Computed values

At the r2SCAN+rVV10//rev-vdW-DF2 level, atomic N adsorbed on Ru(0001) precovered with 9.8 O per nm² (1.02 nm² cell) (remark: the same calculation in rev-vdW-DF2 missed its lab check on clean surfaces) shows a formation energy (against NH3(g) and H2(g)) of 0.98 eV and a change in adsorption energy from the clean surface (positive if weaker) of 1.36 eV. At the PBEsol on rescaled r2SCAN geometries level, an isolated 1.11 nm thick (10-11) slab of titanium [P6_3/mmc, no. 194] (thickness 10 atomic layers, two Ti-terminated surfaces, each cut 0.37 Å above the underlying layer, T = 300 K, I ∥ [1-210]) (remark: not checked against measurements; functionals differ widely on its moments) shows a ballistic conductance per width (Fermi level shifted by -0.2 eV) of 8.36 G₀/nm, a ballistic conductance per width (Fermi level shifted by -0.1 eV) of 7.20 G₀/nm, a ballistic conductance per width (Fermi level shifted by +0.1 eV) of 9.04 G₀/nm and a ballistic conductance per width (Fermi level shifted by +0.2 eV) of 8.33 G₀/nm.